Computed values

inward diffusion of F at the Al-terminated NiAl(100) surface, 1.5 F atoms/nm², from its most stable site up to 2.15 Å deep to that 2.15 to 4.3 Å deep | BEEF-vdW + harmonic transition-state theory on rescaled rev-vdW-DF2 geometries and vibrations (remark: not checked against measurements) | log₁₀ rate constant (s⁻¹) at 200 °C 1.5 | log₁₀ rate constant (s⁻¹) at 300 °C 3.4 | log₁₀ rate constant (s⁻¹) at 400 °C 4.8
S diffusing outward at the Cu(100) surface, 1.7 S·nm⁻², most stable 2.15–4.3 Å subsurface site → most stable surface site | r2SCAN+rVV10 + harmonic transition-state theory on rescaled rev-vdW-DF2 geometries and vibrations (remark: not checked against measurements; the saddle leads to a state with a displaced host atom) | log₁₀ rate constant (s⁻¹) at 200 °C 11.6 | log₁₀ rate constant (s⁻¹) at 300 °C 11.8 | log₁₀ rate constant (s⁻¹) at 400 °C 12.0
H diffusing outward at the Ru(10-10) surface, most weakly bound H of a 14.4 atoms/nm² adlayer (10 per cell), others left on the surface, from its most stable site ≤2.15 Å deep to the most stable surface site, no tunneling | rev-vdW-DF2 + harmonic transition-state theory (remark: not checked against measurements; the saddle leads to a state with another adatom moved) | log₁₀ rate constant (s⁻¹) at 200 °C 8.4 | log₁₀ rate constant (s⁻¹) at 300 °C 9.3 | log₁₀ rate constant (s⁻¹) at 400 °C 9.8
amorphous LaAlO3, reaction Al-O + H2 → Al-H + H-O of one molecule with one Al-O bond, at one 1.78 Å bond picked as typical, with the attacked Al bonded to 4 O, and the leaving O to 2 Al and 1 La at angles of 114° and 122° to the bond | transition-state theory on r2SCAN+rVV10 (remark: not checked against measurements; a learned potential made the glass; other bonds change too; the search is unsure in glasses with a metal; includes the molecule's move from another atom, where it may react more easily; no tunnelling or back reaction) | log10 rate coefficient (s⁻¹, molecule already at the bond, 400 °C) -2.7 | log10 rate coefficient (s⁻¹, molecule already at the bond, 900 °C) 3.6
B diffusion into the Si-terminated NiSi2(111) surface, 2.0 B/nm², most stable site at depth ≤ 2.58 Å → most stable site at 2.58–5.16 Å depth | rev-vdW-DF2 + harmonic transition-state theory (remark: not checked against measurements; a host atom moved far off its site; metastable, as a structure with a displaced host atom lies lower; a lower minimum on the outer side makes the barrier from there higher; the saddle leads to a state with a displaced host atom) | log₁₀ rate constant (s⁻¹) at 200 °C 3.6 | log₁₀ rate constant (s⁻¹) at 300 °C 5.3 | log₁₀ rate constant (s⁻¹) at 400 °C 6.4
H diffusion toward the bulk at the Mo(111) surface, surface-to-subsurface absorption (depth ≤2.15 Å) of the weakest-bound H from a 15.5 nm⁻² layer (8 per cell), most stable site to most stable site, other adatoms kept on the surface, no tunneling correction | r2SCAN+rVV10 + harmonic transition-state theory on rescaled rev-vdW-DF2 geometries and vibrations (remark: not checked against measurements; a lower route may have been missed; rough, as the saddle is mainly a motion of other atoms) | log₁₀ rate constant (s⁻¹) at 200 °C 2.7 | log₁₀ rate constant (s⁻¹) at 300 °C 4.5 | log₁₀ rate constant (s⁻¹) at 400 °C 5.8
Si32P4O74 model of phosphosilicate glass with one phosphorus atom per eight silicon atoms, reaction P=O + H2 → P(H)-OH of one molecule with one P=O bond, one low-product-energy P=O bond of 1.45 Å, attacked P with 4 O neighbours, its double-bonded O with 1 P neighbours | transition-state theory on r2SCAN+rVV10 (remark: not checked against measurements; the glass is a bond-switching model; other bonds change too; may be several orders of magnitude too high; the highest of 2 saddles; rough, as the saddle's unstable mode wasn't resolved; a higher saddle may lie on the way; no tunnelling or back reaction) | log10 rate coefficient (s⁻¹, molecule already at the bond, 25 °C) -21.9 | log10 of the reaction rate per bond in s⁻¹ at 25 °C, in equilibrium with the gas at 1 bar -25.7
inward diffusion of N at the Sc-terminated ScSi(010) surface, axes c < a < b, the most weakly bound atom of an adsorbed layer of 10.3 N atoms/nm² (6 per cell), with the others left on the surface, from its most stable site on the surface to that up to 2.15 Å deep | RPBE + harmonic transition-state theory on rescaled rev-vdW-DF2 geometries and vibrations (remark: not checked against measurements) | log₁₀ rate constant (s⁻¹) at 200 °C -3.6 | log₁₀ rate constant (s⁻¹) at 300 °C -0.7 | log₁₀ rate constant (s⁻¹) at 400 °C 1.3